DFT results

ZrAu₂AsP [P2₁/m, monoclinic] / r2SCAN+rVV10 / formation energy: -0.59 eV/atom